Calculated properties

Cd2GeSiP4 (space group I-4); r²SCAN; density: 4.27 g/cm^3; formation energy ΔEcp relative to the most competing phases: 0 meV atom⁻¹; cohesive energy of the solid: 3.26 eV per atom